Simulation summary

[DD-r2SCANH] Na2LiBe2F7 (P-421m): excess of the smallest direct bandgap over the fundamental bandgap at the DD-r2SCANH level = 0.29 eV
[r²SCAN] Mg3Tm (P6_3/mmc), no spin: ρ = 4.14 g/cc, electronic density of states at the Fermi level N(E_F) = 0.808 per eV per atom